monoclinic L-histidine (C<sub>6</sub>H<sub>9</sub>N<sub>3</sub>O<sub>2</sub>) by r²SCAN+rVV10 → distance to the next valence band 0.18 eV